Computed values

## h-BN in P63/mmc, +1% uniaxial strain along [1-100]
r2SCAN+rVV10 results
calculated band gap: 4.07 eV
experiment: unstrained BN (hexagonal, P63/mmc): band gap 5.9 eV (direct)

## C14H8Se2 in Pbca, at 4 GPa
HISS results
calculated band gap: 3.04 eV

## Ga2Al5Sb7 in R3m, +1% biaxial strain in the (0001) plane
HSE06 hybrid DFT results
calculated band gap: 1.07 eV

## Te2O2SeS in Pm, +2% biaxial strain in the (001) plane
TASK results
calculated band gap: 2.08 eV

## CsCl-type MnPd, +2.4% biaxial strain in the (001) plane
HSE06 hybrid DFT results
remark: not the ground state
calculated band gap: 0.00 eV
experiment: unstrained MnPd (P4/mmm): band gap 0 eV (metallic, no gap)

## MgZnGeSiAs4 in I-4, +2.4% uniaxial strain along [110], other dimensions held
MS1 results
calculated band gap: 1.21 eV

## CuGaSnSe4 in I-4, +2% biaxial strain in the (001) plane, other dimensions held
HSE06 hybrid DFT results
calculated band gap: 1.58 eV
experiment: unstrained CuGaSnSe4 (tetragonal): band gap 1.42 eV

## CaCoNiSi2 in I-4m2
HSE06 hybrid DFT results
calculated band gap: 0.00 eV

## ScAuPb5 in P4/mmm
HSE06 hybrid DFT results
calculated band gap: 0.00 eV

## ZnN3 in P2_1/c
r2SCAN+D3(BJ) results
calculated band gap: 1.97 eV

## NiCuSn in I4mm, at 8 GPa
HSE06 hybrid DFT results
calculated band gap: 0.00 eV

## Hf4ScGaN2 in P-6m2, +1% uniaxial strain along [1-100]
MGGAC results
calculated band gap: 0.00 eV

## Cu2ZnSnS4 in P-42c
HSE06 hybrid DFT results
calculated band gap: 1.34 eV

## Ca2ScPt7P3 in I-4m2
HSEsol results
calculated band gap: 0.00 eV

## Co4Al3Ge in Pmmm, -3% uniaxial strain along [001], other dimensions held
PBEsol+DMFT results
calculated band gap: 0.00 eV

## HfCrRuAl in F-43m, +2.4% biaxial strain in the (111) plane, other dimensions held
r2SCANh results
calculated band gap: 0.41 eV